DFT results

LDA run on Sr2CN2ClBr (space group Cm, monoclinic) finished: theoretical largest gap near E_F = 3.854 eV, theoretical E_LUMO − E_HOMO = 3.854 eV
PBEsol run on Mn3CuSn2S8 (space group R3m, rhombohedral), neutral Cu-on-S antisite (4-fold site), relative to the pure elements, supercell of 28 atoms finished: defect formation energy = 3.23 eV
r2SCAN+rVV10 run on MgCdO2 (space group Pmmn) finished: ΔE_f = -2.10 eV/atom
HSE06 run on CaHfSiO5 (space group C2/c), Ge substituting for Si, 1 in 4 finished: a-axis length = 6.808 Å, lattice parameter b = 8.944 Å, length of lattice vector c = 7.418 Å, mean distance between the dopant and its 4 nearest neighbours = 1.750 Å, relative change in volume per atom = 1.213 %